Computed values

[r2SCAN] HfAg in P4/nmm: shear modulus of elasticity = 54.3 GPa, Young's modulus E = 143 GPa, Poisson's coefficient ν = 0.31, theoretical density = 12.3 g/cm3, inverse volume compressibility = 127 GPa, universal anisotropy = 1.1
[r2SCAN] CuTeF6 in C2/c: shear modulus of elasticity = 19.4 GPa, Young's modulus E = 48.1 GPa, Poisson's coefficient ν = 0.24, theoretical density = 4.53 g/cm3, inverse volume compressibility = 27.8 GPa, universal anisotropy = 1.2